Q: What does DFT-r2SCAN give for VCuZn3 (space group C2/m)?
A: The formation energy relative to the convex hull is 110 meV atom⁻¹.